Q: What does r²SCAN give for MgRh₄Ir [C2/m]?
A: The magnitude of e²qQ/h at the Ir site is 76.1 MHz and the position of the highest-frequency peak in the iridium NQR spectrum is 39.8 MHz.

Q: What does r²SCAN give for Pd₂CuAu [P4/mmm]?
A: The EFG Vzz (Au) is -6.97 ×10²¹ V/m², the asymmetry parameter η of the Au EFG tensor is 0.00, the magnitude of e²qQ/h at the Au site is 92.2 MHz and the position of the highest-frequency peak in the gold NQR spectrum is 46.1 MHz.

Task: estimate the GW (G0W0@r²SCAN) result for Ag₄CdGe₂S₇ [Cc].
Answer: theoretical band-gap energy 2.15 eV

Q: What does r²SCAN+U give for Sr2FeTiO6 [P4/mmm]?
A: The EFG Vzz (Ti) is 2.64 ×10²¹ V/m², the magnitude of e²qQ/h at the Ti site is 15.8 MHz and the position of the highest-frequency peak in the titanium NQR spectrum is 3.38 MHz.

Task: estimate the r²SCAN with spin–orbit coupling result for PdV₄S₈ [P6₃/mmc].
Answer: magnetocrystalline anisotropy coefficient -0.087 MJ/m³ and MCA energy -0.12 meV per magnetic atom

Task: estimate the r²SCAN with HSE06 band edges result for Al incorporated on the Sn sublattice (Al_Sn) in Ba₂TiSnO₆ [Fm3̄m] (remark: further charges may be stable).
Answer: (+/−) CTL above the VBM 0.97 eV

Q: What does r²SCAN give for Hf₂RhIr [Cmcm]?
A: The EFG Vzz (Ir) is 15.1 ×10²¹ V/m², the asymmetry parameter η of the Ir EFG tensor is 0.95, the magnitude of e²qQ/h at the Ir site is 297 MHz and the position of the highest-frequency peak in the iridium NQR spectrum is 169 MHz.

Task: estimate the r²SCAN result for Sr₃Mg₂ [R3̄c].
Answer: Mg–Mg nearest-neighbor distance 3.14 Å and shortest Sr–Mg bond length 3.62 Å

Q: What does r²SCAN give for BaPt₂GaSn [P4/nmm]?
A: The EFG Vzz (Sn) is 0.14 ×10²¹ V/m².

Q: What does HSE give for Pm on Ni's site in Cs2Ni3S4 [P63/mmc] (remark: 4f levels left out)?
A: The (+/0) CTL above the VBM is 1.16 eV, the (+/0) CTL below the CBM is 1.22 eV, the (0/−) CTL above the VBM is 2.04 eV and the (0/−) CTL below the CBM is 0.34 eV.

Q: What does r²SCAN with spin–orbit coupling give for p-type conduction in Ni3Ti-type HfPt₃ (remark: The undoped crystal's own electrons and holes change the coefficient by 10 μV/K or more up to 10²⁰ per cm³ at 300 K, up to 10²¹ at 600 K and up to 10²¹ at 900 K, and the second set's often at heavier doping and lower temperature too. Those values, of which some even have their sign reversed, hang on the overlap, and on giving electrons and holes the same relaxation time)?
A: The (S²σ/τ)_max at T = 300 K is 1.6 ×10¹⁰ W/(m K² s).

Q: What does r²SCAN give for Ca2AuZn5 [Cmcm]?
A: The EFG Vzz (Au) is 29.3 ×10²¹ V/m², the asymmetry parameter η of the Au EFG tensor is 0.58, the magnitude of e²qQ/h at the Au site is 387 MHz and the position of the highest-frequency peak in the gold NQR spectrum is 204 MHz.

Task: estimate the r²SCAN result for Sn on Ga's site next to a vacancy of O in beta-Ga2O3 [C2/m] (remark: Sn_Ga–v_O(+2) is lower with its parts further apart).
Answer: metastable (2+/+) CTL above the VBM 0.34 eV

Task: estimate the r²SCAN+rVV10 result for the Mössbauer signal from 119Sn nuclei in PbSnSe₂ [P4/mmm].
Answer: Mössbauer quadrupole splitting of tin 0.00 mm/s and EFG Vzz (Sn) -0.042 ×10²¹ V/m²

Task: estimate the HSE06 with spin–orbit coupling result for electron transport in InP₅ [Pmc2₁].
Answer: maximum PF/τ at 600 K with a Seebeck coefficient of at least 100 μV/K in magnitude 26 ×10¹⁰ W/(m K² s)

Task: estimate the r²SCAN result for amorphous Sb₁₉S₈₁.
Answer: static dielectric constant 8.024

Task: estimate the r²SCAN with HSE06 band edges result for an O self-interstitial (Oᵢ) in Ba₄Nb₂O₉ [P6₃/m] (optimal growth conditions for forming the defect) (remark: further charges may be stable).
Answer: defect formation energy E^f for a mid-gap Fermi level 0.66 eV

Q: What does HSE06 with spin–orbit coupling give for electrons in ZnS [P3m1]?
A: The Seebeck coefficient at 300 K and a carrier concentration of 1e+18 cm⁻³ is -287 uV/K, the Seebeck coefficient at 300 K and a carrier concentration of 1e+19 cm⁻³ is -115 uV/K and the Seebeck coefficient at 300 K and a carrier concentration of 1e+20 cm⁻³ is -30 uV/K.

Q: What does r²SCAN with spin–orbit coupling give for Y₂Co₂Cu [C2/c]?
A: The magnetocrystalline anisotropy coefficient is 0.43 MJ/m³ and the MCA energy is 0.12 meV per magnetic atom.

Task: estimate the r²SCAN+rVV10 result for A15 Nb₃Te(110) on top of skutterudite CoSb₃(110).
Answer: minimum interfacial distance 2.54 Å

Task: estimate the r²SCAN with spin–orbit coupling result for CrCuAu₆ [P4/mmm].
Answer: magnetocrystalline anisotropy coefficient 0.56 MJ/m³, MCA energy 0.46 meV per magnetic atom, μ₀H_K 3.5 T, magnetic hardness parameter 2.10 and theoretical (BH)_max 32 kJ/m³

Task: estimate the r²SCAN with HSE06 band edges result for Si incorporated on the Al sublattice (Si_Al) in β-AgAlO₂ (equilibrated with the crystal's decomposition phases) (remark: further charges may be stable).
Answer: defect formation energy E^f for a mid-gap Fermi level -0.14 eV

Q: What does r²SCAN+rVV10 give for Ag2HgSnTe3S [Cm]?
A: The 1D u_rms(Ag) at 0 K is 0.057 Å, the 1D u_rms(Hg) at 0 K is 0.049 Å, the 1D u_rms(Sn) at 0 K is 0.042 Å, the 1D u_rms(Te) at 0 K is 0.044 Å and the 1D u_rms(S) at 0 K is 0.056 Å.

Q: What does r²SCAN give for MnPdRuO₆ [C2/c]?
A: The Curie temperature is 244 K, the molecular-field ordering temperature is 360 K, the magnon bandwidth W is 74 meV, the spin wave stiffness D is 718 meV Å² and the exchange stiffness constant Aex is 3.0 pJ/m.

Task: estimate the r²SCAN result for Zr₃Mn₂Au [P4/mmm].
Answer: magnitude of e²qQ/h at the Au site 307 MHz and position of the highest-frequency peak in the gold NQR spectrum 154 MHz

Q: What does r²SCAN with spin–orbit coupling give for Mg6MnS8 [Fm-3m]?
A: The magnetocrystalline anisotropy coefficient is -0.0027 MJ/m³ and the MCA energy is -0.0047 meV per magnetic atom.

Q: What does r²SCAN give for Ba3MgIr2O9 [P-3m1]?
A: The magnitude of e²qQ/h at the Ir site is 46.1 MHz and the position of the highest-frequency peak in the iridium NQR spectrum is 23.1 MHz.

Task: estimate the r²SCAN result for Ca₃Au₂Ga₉ [Immm].
Answer: EFG Vzz (Au) -7.02 ×10²¹ V/m², asymmetry parameter η of the Au EFG tensor 0.46, magnitude of e²qQ/h at the Au site 92.8 MHz and position of the highest-frequency peak in the gold NQR spectrum 48.0 MHz

Task: estimate the r²SCAN result for AcAu₃Si [I4mm].
Answer: EFG Vzz (Si) 0.57 ×10²¹ V/m²

Q: What does r²SCAN+U give for EuMgH₄ [Cmc2₁]?
A: The Curie temperature is 9.2 K, the molecular-field ordering temperature is 13 K, the Curie-Weiss temperature θCW is 13 K, the magnon bandwidth W is 1.5 meV, the spin wave stiffness D is 3.0 meV Å² and the exchange stiffness constant Aex is 0.12 pJ/m.

Q: What does r²SCAN give for Cu₂MnGeTe₂S₂ [C2]?
A: The rms displacement of Ge along the a axis at 298 K is 0.094 Å, the rms displacement of Ge along the b axis at 298 K is 0.097 Å, the 298 K rms displacement ⟨u_c²⟩^(1/2) of germanium atoms is 0.099 Å, the rms displacement of Te along the a axis at 298 K is 0.106 Å, the rms displacement of Te along the b axis at 298 K is 0.104 Å and the 298 K rms displacement ⟨u_c²⟩^(1/2) of tellurium atoms is 0.102 Å.

Q: What does r²SCAN with HSE06 band edges give for Sb incorporated on the Ge sublattice (Sb_Ge) in Pb₃GeO₅ [P2₁] (optimal growth conditions for forming the defect)?
A: The defect formation energy E^f for a mid-gap Fermi level is 0.81 eV.